According to MACE-MPA-0 (machine-learned potential), FeCo3Ni12 (P4/mmm) has a formation enthalpy of 0.0 eV atom⁻¹. According to r²SCAN, Li2MgSiS4 (I-4) (+2% biaxial strain in the (001) plane, other dimensions held) has a me* of 0.50 m0. According to GGA-PBEsol, Zr3RhFe2Al3 (P-62m) has an average volume per atom of 16 Å3/atom. At the r²SCAN level, Ti2Si3C5 (I-4m2) shows a hole eff. mass (directional harmonic avg.) of 0.671 m0. According to mBJ, NaSr2Fe2N3 (C2/c) has a net magnetic moment μ of 0.0 μB per atom. At the HSE06 level, KTaO3 (Pm-3m) (-1% biaxial strain in the (110) plane) shows a ρ of 7.114 g/cm^3, an average nearest-neighbor distance ⟨dNN⟩ of 2.144 Å, a min. Ta–1NN distance of 1.974 Å, a longest Ta bond length in the first coordination shell of 1.991 Å and an ε⊥ (normal to the (110) plane) of 0.662 %. Experiment gives unstrained KTaO3 (cubic, Pm-3m) a density of 7.015 g/cm³ (single crystal). At the Stillinger-Weber (force field) level, Cd8S6TeSe (Pm) shows an incompressibility of 57 GPa. According to r²SCAN, W4Ru5Al (P4/mmm) (on the lattice of Ta4Ru5Al) has an average nearest-neighbor distance ⟨dNN⟩ of 2.700 Å and an avg. 1NN shell distance (W site) of 2.854 Å. At the r²SCAN level, LiIrNiGa (F-43m) shows an electronic DOS in a window of about ±0.2 eV centered on the Fermi energy of 0.323 states/eV per atom and an average band velocity magnitude at EF of 6.926 10⁵ m/s. At the r²SCAN level, Fe3IrN (Pm-3m) shows a net magnetic moment μ of 1.9 μB per atom. At the r²SCAN level, Cd2GeSiN4 (I-42m) shows a unit cell dimension a of 4.386 Å, a c of 10.34 Å, a ρ of 6.368 g/cm^3, an average nearest-neighbor distance ⟨dNN⟩ of 1.902 Å, a min. N–1NN distance of 1.769 Å and a longest N bond length in the first coordination shell of 1.893 Å. According to r²SCAN, Nb2MoWPt2Al10 (Fmm2) (at 5 GPa) has an average volume per atom of 15 Å3/atom.